First-principles data

Calculations on trigonal La6O6SeS2 (P-31m, No. 162) with PBEsol yield a heat of formation of -3.22 eV/atom.

With mBEEF, we obtain for rhombohedral magnesium lead tin sulfide MgPb2Sn2S5 (R3m, No. 160) (remark: doubtful: it includes the strain energy of another functional's geometry) a heat of formation of -0.62 eV/atom.